| Formula | Space group | Functional | Result |
|---|---|---|---|
| SrMgIn2 | P4/mmm | DFT-r2SCAN | PDOS(E_F) of strontium 4d orbitals per eV per atom of Sr 0.27; PDOS(E_F) of indium 5s orbitals per eV per atom of In 0.052; PDOS(E_F) of indium 5p orbitals per eV per atom of In 0.37 |
| Ni2VGa | I4/mmm | DFT-r2SCAN | PDOS(E_F) of nickel 3d orbitals per eV per atom of Ni 0.51; PDOS(E_F) of vanadium 3d orbitals per eV per atom of V 0.89; PDOS(E_F) of gallium 4s orbitals per eV per atom of Ga 0.009; PDOS(E_F) of gallium 4p orbitals per eV per atom of Ga 0.15 |
| Nb5Rh6Sn | Cmmm | DFT-r2SCAN | PDOS(E_F) of niobium 4d orbitals per eV per atom of Nb 1.11; PDOS(E_F) of rhodium 4d orbitals per eV per atom of Rh 0.44; PDOS(E_F) of tin 5s orbitals per eV per atom of Sn 0.044; PDOS(E_F) of tin 5p orbitals per eV per atom of Sn 0.22 |
| La4IrS3 | Cmmm | r2SCAN+rVV10 | PDOS(E_F) of lanthanum 5d orbitals per eV per atom of La 0.95; PDOS(E_F) of lanthanum 4f orbitals per eV per atom of La 0.097; PDOS(E_F) of iridium 5d orbitals per eV per atom of Ir 0.25; PDOS(E_F) of sulfur 3p orbitals per eV per atom of S 0.059 |
| LaAu4Zn2Al | R-3m | DFT-r2SCAN | PDOS(E_F) of lanthanum 5d orbitals per eV per atom of La 0.75; PDOS(E_F) of lanthanum 4f orbitals per eV per atom of La 0.081; PDOS(E_F) of gold 5d orbitals per eV per atom of Au 0.071; PDOS(E_F) of zinc 3d orbitals per eV per atom of Zn 0.006; PDOS(E_F) of aluminum 3p orbitals per eV per atom of Al 0.40 |
| ZrTaTe4 | C2/m | r2SCAN+rVV10 | PDOS(E_F) of zirconium 4d orbitals per eV per atom of Zr 0.69; PDOS(E_F) of tantalum 5d orbitals per eV per atom of Ta 1.13; PDOS(E_F) of tellurium 5s orbitals per eV per atom of Te 0.009; PDOS(E_F) of tellurium 5p orbitals per eV per atom of Te 0.20 |
| La3GeTe2 | C2/c | r2SCAN+rVV10 | PDOS(E_F) of lanthanum 5d orbitals per eV per atom of La 0.53; PDOS(E_F) of lanthanum 4f orbitals per eV per atom of La 0.081; PDOS(E_F) of germanium 4s orbitals per eV per atom of Ge 0.002; PDOS(E_F) of germanium 4p orbitals per eV per atom of Ge 0.13; PDOS(E_F) of tellurium 5s orbitals per eV per atom of Te 0.002; PDOS(E_F) of tellurium 5p orbitals per eV per atom of Te 0.050 |
| YCu2Ga3 | C2/m | DFT-r2SCAN | PDOS(E_F) of yttrium 4d orbitals per eV per atom of Y 0.55; PDOS(E_F) of copper 3d orbitals per eV per atom of Cu 0.082; PDOS(E_F) of gallium 4s orbitals per eV per atom of Ga 0.030; PDOS(E_F) of gallium 4p orbitals per eV per atom of Ga 0.22 |